InGaZnO4 with an amorphous structure, O atom (of a hydroxyl; neighbours Ga at 2.11 Å (which has 5 O), Zn at 2.11 Å (6 O), In at 2.19 Å (5 O); H at 0.969 Å; 0.97 Å from the defect) at interstitial H (charge +1; as a hydroxyl; nearest metals Ga at 2.6 Å, In at 2.6 Å, Zn at 2.6 Å, Zn at 2.9 Å and Ga at 3.2 Å) | LAK with a full core hole on r2SCAN geometries (remark: such values missed their lab check; a learned potential made the glass; includes a lasting rearrangement of the glass) | shift of the onset of the O K-edge absorption (relative to the same atom without the defect) 1.83 eV | shift of the centroid of the O K-edge absorption (relative to the same atom without the defect) 0.77 eV
amorphous In-Ga-Zn oxide (In:Ga:Zn = 1:1:2), Ga atom (bonded to 4 O at 1.79 to 1.87 Å), defect-free, quenched sample 6 | HSE06 on r2SCAN geometries (remark: such values missed their lab check; a learned potential made the glass) | quadrupole coupling C_Q of ⁷¹Ga -17.7 MHz
isolated neutral Mg–Tl atom pair, zero of energy at infinitely separated atoms, lowest electronic state obtained | scalar-relativistic LDA (remark: not checked against measurements; lacks spin-orbit coupling, which matters here) | interaction energy (1.5 Å apart) 16.52 eV | interaction energy (1.6 Å apart) 11.46 eV | interaction energy (1.8 Å apart) 5.320 eV | interaction energy (2 Å apart) 2.188 eV | interaction energy (2.2 Å apart) 0.583 eV | interaction energy (2.4 Å apart) -0.215 eV
conversion of surface-bound cyclo[C(CH2CH3)CH(O)CHCHCHCH] to cyclo[C(CH2CH2)CH(O)CHCHCHCH] by O adatoms, with OH* as co-product, on Ru(10-15) | r2SCAN+rVV10//rev-vdW-DF2 (remark: the same calculation in rev-vdW-DF2 missed its lab check) | activation barrier from the separately adsorbed reactants 1.69 eV
amorphous InGaZnO_x (In/Ga/Zn molar ratio 5/1/6), O atom (bonded to 3 In and 1 Zn at 1.94 to 2.25 Å), no defects, quench #3 | LAK on r2SCAN geometries (remark: such values missed their lab check; a learned potential made the glass; the sign means little, as η is near 1) | quadrupole coupling C_Q of ¹⁷O -1.83 MHz
gaseous MoCp2F2, name: bis(cyclopentadienyl)difluoromolybdenum | ωB97M-V//ωB97X-D3(BJ) | electronic energy of the triplet relative to the singlet 0.49 eV
gas-phase dissociation AlMe2(OCH2CF3) → AlMe(OCH2CF3) + CH3 | ωB97M-V//ωB97X-D3(BJ) (remark: not checked against measurements) | bond dissociation energy at 0 K 3.67 eV
bare α-Al2O3(0001), etch step *AlF + HF(g) → *AlF-F + H (on 1 O) (HF splitting its H-F bond; once the site has reacted with 1 HF), 1.37 nm² cell | transition-state theory on ωB97M-V//r2SCAN+rVV10 (remark: not checked against measurements; a barrierless path may exist) | log10 of the rate of crossing the barrier in s⁻¹ (from the gas at 1 Torr, per free site, 250 °C) 2.1 | log10 of the rate of crossing the barrier in s⁻¹ (from the gas at 1 Torr, per free site, 600 °C) 2.0 | log10 of the rate constant of crossing the barrier in s⁻¹ (from the adsorbed state, 25 °C) 2.1 | log10 of the rate constant of crossing the barrier in s⁻¹ (from the adsorbed state, 250 °C) 6.2 | log10 of the rate constant of crossing the barrier in s⁻¹ (from the adsorbed state, 600 °C) 8.3
Al(dmap)(CH3) adsorbed on Al-terminated θ-CuAl2(001), dmap: 1-dimethylamino-2-propoxide | optB88-vdW//rev-vdW-DF2 (remark: the same calculation in rev-vdW-DF2 missed its lab check) | formation energy (against Al(s), CH4(g), H2O(g), NH3(g) and H2(g)) 1.92 eV
surface-bound SiCl4 on silicon-terminated tetragonal MoSi2(112) | RPBE//rev-vdW-DF2 (remark: the same calculation in rev-vdW-DF2 missed its lab check) | adsorption energy (negative if bound) 0.23 eV | formation energy (against HCl(g), SiH4(g) and H2(g)) -2.52 eV
α-gallium oxide (R-3c, No. 167), In substitutional on Ga, charge state q = 0 | r2SCAN | displacement of In from the lattice site 0.08 Å
freestanding (010)-oriented ZrO2 thin film 4 cation layers thick, cut from the ferroelectric orthorhombic Pca2_1 phase, c as the polar axis, uptake of 2 H2O per surface in a 27 Å² cell | r2SCAN+rVV10 (remark: not checked against measurements; it may have no barrier to the lower form; only metastable) | surface stress along the cell's 5.08 Å edge (positive if tensile) -0.97 N/m | surface stress perpendicular to the cell's 5.08 Å edge (positive if tensile) -1.53 N/m | magnitude of the shear surface stress along the cell's 5.08 Å edge 0.00 N/m
elementary step SiH(CH3)2* + * → Si(CH3)2* + H* on Mo(110) | rev-vdW-DF2 | Si-H distance in the transition state (breaking bond) 2.05 Å | magnitude of the transition state's imaginary frequency (rigid slab) 474 cm-1 | net Bader charge on the adsorbate in the transition state -0.48 e | zero-point correction to the forward barrier -0.08 eV
oxygen interstitial (O_i) in a-In-Ga-Zn-O with In:Ga:Zn = 1:4:1, at a site where it rests at charge 0 as a peroxide ion, with O bonded to Ga at 1.89 Å, In at 2.11 Å, and O bonded to Ga at 1.94 Å, Zn at 2.10 Å | DD-PBE0 (remark: a learned potential made the glass; not checked against measurements, and a related check on crystals missed; a single hole may be bound too weakly; one site in one model) | transition level below conduction band (0/-1) 1.67 eV | transition level below conduction band (-1/-2) 1.92 eV | transition level above valence band (0/-1) 2.46 eV | transition level above valence band (-1/-2) 2.21 eV
wurtzite gallium nitride (P6_3mc, No. 186), Be(i) migration, path: the lowest for long-range travel within one plane, charge +2 | PBEsol (remark: a rival form or path lies close; not checked against measurements) | migration volume (positive if pressure raises the barrier) -0.4 Å³ | slope of the migration barrier with tensile biaxial strain in the (001) plane 20 meV/% | slope of the migration barrier with tensile strain under uniaxial stress along [100] (minimum over orientations) 6 meV/% | slope of the migration barrier with tensile strain under uniaxial stress along [100] (maximum over orientations) 8 meV/%
amorphous InGaZnO_x (In/Ga/Zn molar ratio 2/2/1), H atom (neighbours In at 1.81 Å (which has 4 O), Ga at 1.91 Å (4 O); nearest O at 2.42 and 2.56 Å) at interstitial H (charge -1; as H on metal; nearest metals In at 1.8 Å, Ga at 1.9 Å, Zn at 3.3 Å, In at 3.4 Å and In at 3.4 Å) | LAK on r2SCAN geometries (remark: such values missed their lab check, which had only other elements; a learned potential made the glass; usually not the lowest form at this charge; includes a lasting rearrangement of the glass) | quadrupole coupling C_Q of ²H 0.064 MHz | field-gradient asymmetry η 0.26
amorphous Si3N4 surface with 4.3 NH2 nm⁻² and 4.3 NH nm⁻², reaction N-H* + MoO2Cl2 → N-MoO2Cl* + HCl at a full inhibitor layer of trichloro(propyl)silane (bound by Si(nPr)Cl3 + H* → SiC3H7Cl2* + HCl; 2.6 per nm²), less one molecule per cell,, 1.16 nm² supercell | HSE06-D3(BJ)//r2SCAN+rVV10 (remark: not checked against measurements; its edge-sharing tetrahedra may be unusually reactive; one patch of a glass that a learned potential made; the slab has a lower form) | reaction energy (from the separated reactants to the separated products) -0.06 eV
F⁻ formation from gas-phase IrOF⁻ by neutral loss of IrO | ωB97M-V//ωB97X-D3(BJ) (remark: not checked against measurements; unsure, as CCSD(T) disagrees; a ground state's spin is unsure) | dissociation energy at 0 K 4.28 eV
amorphous InGaZnO_x (In/Ga/Zn molar ratio 2/1/1), In atom (bonded to 6 O at 2.11 to 2.28 Å), no defects, quench #1 | HSE06 on r2SCAN geometries (remark: such values missed their lab check, which had only other elements; a learned potential made the glass) | quadrupole coupling C_Q of ¹¹⁵In 223 MHz
vacancy-compensated Mg-doped HfO2 (monoclinic, P21/c) with 3.12% Mg on cation sites and 1.56% vacancies on O sites, polar-phase (001) in-plane lattice, ε∥ = +2%, this phase in its lowest-energy epitaxial orientation, single quasirandom Hf31MgO63 supercell | LDA (remark: not checked against measurements) | mean static permittivity (at fixed strain) 17.1 | static permittivity normal to the film (at fixed strain, with its long axis in the film's plane and its twofold axis in the film's plane) 19.4 | mean optical permittivity 4.89 | lowest principal static permittivity (at fixed strain) 14.4 | middle principal static permittivity (at fixed strain) 17.4 | highest principal static permittivity (at fixed strain) 19.4
gas-phase ion-pair formation e⁻ + Si(vinyl)Cl2 → Si(vinyl)Cl⁺ + Cl⁻ + e⁻ | PBE0-D3(BJ)//ωB97X-D3(BJ) (remark: not checked against measurements) | thermochemical threshold energy at 0 K 8.23 eV
4H-silicon carbide, N–vacancy complex (N(C)–v(C)), 4H polytype, charge 0, spin 1/2, on the hexagonal site of C and the quasi-cubic site of C, about Cs symmetry, nucleus: Si with 4 C at 1.87 to 1.90 Å, 3.06 Å from the atom with the most spin, mean of 2 alike | HSE06 (remark: rough, as it's sensitive to the k-mesh; the isotropic part lacks core polarization) | isotropic ²⁹Si hyperfine coupling a -5.40 MHz | axial ²⁹Si hyperfine coupling b (A∥ = a + 2b) -2.47 MHz
cyclo[CH(CH3)CH2CH2CH2CH2] adsorbed on Al/Sc-terminated Al3Sc(111) | detailed balance with unit sticking on rev-vdW-DF2 (remark: this method missed its lab check on binding energies) | log10 of the desorption rate constant in s⁻¹ (200 °C) 10.9 | log10 of the desorption rate constant in s⁻¹ (300 °C) 11.7 | log10 of the desorption rate constant in s⁻¹ (400 °C) 12.3
amorphous HfO2 with 6.7 OH per nm², reaction tBuCOOH → O2CtBu* + H* (by O-H scission; tBuCOOH = pivalic acid), 1.19 nm² cell | r2SCAN+rVV10 (remark: not checked against measurements; one patch of a glass that a learned potential made; other bonds change too) | reaction energy (from the separated reactants to the adsorbed products) -1.78 eV